* Sr₂NiAg (P6₃/mmc, no. 194), at the lattice parameters of Sr₂NiCu: PBEsol DOS near EF (about ±0.2 eV) 0.755 states/eV per atom, Voigt–Reuss–Hill shear modulus 9.61 GPa, Young's modulus (Voigt–Reuss–Hill average) 26.69 GPa, elastic constant C11 78.12 GPa, elastic constant C12 55.55 GPa, elastic constant C13 20.60 GPa
* LaIrFeB₂ (I4̄m2, no. 119), at the lattice parameters of ScIrFeB₂: LDA DOS near EF (about ±0.2 eV) 0.514 states/eV per atom
* PtCo₂PdNi₄ (Pmmm, no. 47), uniaxial strain ε = +0.5% along [100]: PBEsol DOS near EF (about ±0.2 eV) 1.448 states/eV per atom, spin polarization near the Fermi level -76.27 %, largest atomic spin magnetic moment 1.786 μB, E_strained − E_unstrained 0.147 meV per atom, stress along the uniaxial loading direction (positive for tension) 0.855 GPa
* cubic SrNbO₃, under an applied pressure of 15 GPa: MS0 DOS near EF (about ±0.2 eV) 0.216 states/eV per atom
* C40 VSi2 (P6422): HSE06 DOS near EF (about ±0.2 eV) 0.316 states/eV per atom
* Cu₂CoAl₃ (P4/mmm, no. 123): LDA+SOC DOS near EF (about ±0.2 eV) 0.411 states/eV per atom, largest atomic spin magnetic moment 0.227 μB, maximum absolute local orbital moment 0.011 μB
* Y₃IrAl₃SnGe (P6̄, no. 174), +1.5% uniaxial deformation along [112̄0], cell otherwise fixed: SOGGA DOS near EF (about ±0.2 eV) 0.270 states/eV per atom
* In₃GaO (Pm3̄m, no. 221): r2SCAN DOS near EF (about ±0.2 eV) 0.537 states/eV per atom, elastic constant C11 48.50 GPa, elastic constant C12 51.47 GPa, elastic constant C44 -14.34 GPa
* Au₄Ag₄Sn (I4/mmm, no. 139): r²SCAN+SOC DOS near EF (about ±0.2 eV) 0.270 states/eV per atom
* CoPd₄Ni₂Ag (P4mm, no. 99), at the lattice parameters of CoPd₄Ni₂Cu: PBEsol DOS near EF (about ±0.2 eV) 1.146 states/eV per atom, spin polarization near the Fermi level -66.89 %, largest atomic spin magnetic moment 1.959 μB
* Ta₂Cr (I4/mmm, no. 139), +1% uniaxial deformation along [110], cell otherwise fixed: HSEsol+SOC DOS near EF (about ±0.2 eV) 0.734 states/eV per atom, avg. Fermi velocity vF 4.771 10⁵ m/s, E_strained − E_unstrained 1.227 meV per atom, stress along the uniaxial loading direction (positive for tension) 2.549 GPa
* TaRe₂Ga (P4/mmm, no. 123): WC DOS near EF (about ±0.2 eV) 0.789 states/eV per atom, avg. Fermi velocity vF 4.530 10⁵ m/s
* Hf2Ir5Mn (Amm2): BEEF-vdW DOS near EF (about ±0.2 eV) 0.696 states/eV per atom, spin polarization near the Fermi level 2.70 %, largest atomic spin magnetic moment 3.183 μB
* Zr₂S (P6₃/mmc, no. 194): r2SCAN DOS near EF (about ±0.2 eV) 0.386 states/eV per atom
* Ni₂Au₂In₃Sn (Pmm2, no. 25): AM05 DOS near EF (about ±0.2 eV) 0.421 states/eV per atom
* B2 TiRu (Pm-3m): PBEsol DOS near EF (about ±0.2 eV) 0.263 states/eV per atom, avg. Fermi velocity vF 6.899 10⁵ m/s
* NbMn2Te6 (C2/m): r²SCAN+rVV10 (remark: doubtful: it relaxed to a cell whose proportions differ from the given one's by over 8%) DOS near EF (about ±0.2 eV) 0.446 states/eV per atom, spin polarization near the Fermi level 68.19 %, Voigt–Reuss–Hill shear modulus 15.74 GPa, Young's modulus (Voigt–Reuss–Hill average) 40.80 GPa, largest atomic spin magnetic moment 3.815 μB, Poisson's ratio νH in the Hill approximation 0.296
* La2CoPtC (P4/mmm), on the lattice of La2CoAuC: r2SCAN DOS near EF (about ±0.2 eV) 0.500 states/eV per atom, Voigt–Reuss–Hill shear modulus 34.41 GPa, Young's modulus (Voigt–Reuss–Hill average) 92.09 GPa, elastic constant C11 158.1 GPa, elastic constant C12 66.91 GPa, elastic constant C13 34.15 GPa
* Ru₂PtAl₃ (P4/mmm, no. 123), under an applied pressure of 5 GPa: rMGGAC DOS near EF (about ±0.2 eV) 0.374 states/eV per atom
* RhPdAs (P4/nmm, no. 129): SCAN+rVV10 DOS near EF (about ±0.2 eV) 0.143 states/eV per atom
* Ta₄Pt₅Pd (P4/mmm, no. 123), uniaxial strain ε = +4.5% along [100]: PBEsol+SOC DOS near EF (about ±0.2 eV) 0.755 states/eV per atom, stress along the uniaxial loading direction (positive for tension) 10.38 GPa
* TiBrI2 (Ama2), +3% uniaxial strain along [010]: rVV10 (remark: doubtful: the k-mesh, or the interpolation on it, may be too coarse) DOS near EF (about ±0.2 eV) 0.960 states/eV per atom, spin polarization near the Fermi level 52.18 %, largest atomic spin magnetic moment 0.149 μB
* rutile-type palladium(II) fluoride, initial structure: rutile: vdW-DF2 DOS near EF (about ±0.2 eV) 0.922 states/eV per atom
* RbAuF4 (P4/mmm), at 5 GPa: r2SCAN DOS near EF (about ±0.2 eV) 0.149 states/eV per atom